Within SCAN+rVV10, the Zn$_2$AgPt$_2$ (100) surface (space group No. 127) (7.3 Å film) (remark: doubtful: the k-mesh, or the interpolation on it, may be too coarse) is found to have a work function of 4.90 eV. A (110) film of MnFe2PdNi2 (about 7 Å thick (on the ordered crystal's own axes), with Pt for the outermost Mn) was studied in r2SCAN, where its work function equals 4.71 eV. Within PBEsol, the ReNaF$_6$ (001) surface (space group No. 225) (4.2 Å film) is found to have a work function of 5.55 eV. Within WC, the L12 CuAu$_3$ (311) surface (4.8 Å film) is found to have a work function of 5.00 eV. Within r2SCAN, the (11-20) surface of NbAuAl (space group P-6m2) (8.7 Å film) (remark: doubtful: the smearing may have much effect on the result) is found to have a work function of 4.66 eV. A (0001) film of Co$_3$Nb (about 14 Å thick) was studied in HSEsol (remark: doubtful), where its work function equals 4.73 eV. the NiCo$_5$Mn$_6$ (001) surface (space group No. 71) (12.0 Å film) was studied in HSE06, where its work function equals 4.00 eV. A (001) film of Sn$_2$Cu (about 12 Å thick, with Al for the outermost Sn) was studied in r2SCAN, where its work function equals 4.08 eV. Within HSE06, a (10-10) film of RhSr$_6$Sb$_2$ (about 8 Å thick (on the ordered crystal's own axes), with Na for the outermost Sr) (remark: doubtful) is found to have a work function of 2.42 eV. the AuCaSr$_2$ (110) surface (space group No. 62) (9.4 Å film) was studied in HSE06, where its work function equals 2.63 eV. Within HSEsol, the Sn$_2$V (101) surface (space group No. 140) (10.3 Å film) is found to have a work function of 4.32 eV. Within PBEsol, the Au$_4$Mn$_3$ (110) surface (space group No. 139) (7.0 Å film) (remark: not the ground state) is found to have a work function of 4.79 eV. Within PBEsol, the IrTi$_2$Si$_2$ (010) surface (space group No. 12) (7.7 Å film) is found to have a work function of 4.59 eV. Within r2SCAN+rVV10+SOC, a sheet of LuHCl (space group No. 166) (3 layers) (remark: doubtful) is found to have a work function of 3.08 eV. Within PBEsol, the GaLa$_2$Te (001) surface (space group No. 63) (8.7 Å film) is found to have a work function of 2.96 eV. the MoZrGe (001) surface (space group No. 62) (4.1 Å film) was studied in r2SCAN, where its work function equals 4.28 eV. The (100) surface of NbPd (space group C2/m) (18.1 Å film) was studied in MS1, where its work function equals 4.25 eV. A (11-20) film of RhBaTeO$_6$ (about 8 Å thick (on the ordered crystal's own axes)) was studied in PBEsol, where its work function equals 5.28 eV. Within PBEsol, the Au$_8$PdMg$_2$ (110) surface (space group No. 12) (11.6 Å film) is found to have a work function of 4.49 eV. A (001) film of PdV (about 12 Å thick, with Co for the outermost Pd) was studied in HSE03, where its work function equals 4.39 eV. the Au$_2$VNb$_2$ (001) surface (space group No. 139) (15.2 Å film) was studied in r2SCAN, where its work function equals 4.78 eV. A (110) film of Rh$_4$Ir (about 8 Å thick ({210} on the underlying cubic axes), with Pt for the outermost Rh) was studied in r2SCAN, where its work function equals 5.10 eV. Within HSE06, the AlCuW (0001) surface (space group No. 151) (6.4 Å film) is found to have a work function of 4.57 eV. the In$_4$PdPt$_2$ (10$\bar{1}$1) surface (space group No. 166) (10.8 Å film) was studied in r2SCAN+rVV10, where its work function equals 4.14 eV. the L12 Pt$_3$Zr (111) surface (space group No. 221) (9.2 Å film) was studied in TASK, where its work function equals 4.73 eV. Within PBEsol, the (010) surface of ZrPd2Si2 (space group Cmc21) (16.8 Å film) is found to have a work function of 4.42 eV. Within HSE06, the (100) surface of LuFe4Ge2 (space group P42/mnm) (3.5 Å film) (remark: doubtful) is found to have a work function of 4.38 eV. Within BLYP, a (101) film of Nb2Co (about 10 Å thick, with Ni for the outermost Co) is found to have a work function of 3.28 eV. the Nb$_2$LaO$_6$ (110) surface (space group No. 12) (11.0 Å film) was studied in r2SCAN, where its work function equals 3.20 eV. Within r2SCAN, V$_{\mathrm{S}}^{0}$ in a sheet of Ni$_2$Se$_3$S (36-atom cell) (remark: doubtful) is found to have a work function of 5.40 eV. Within vdW-DF-C09, the Zr$_6$N$_5$ (110) surface (space group No. 12) (13.9 Å film) is found to have a work function of 2.65 eV. the ZrTe$_2$ (010) surface (space group No. 12) (7.7 Å film) was studied in r2SCAN, where its work function equals 5.02 eV.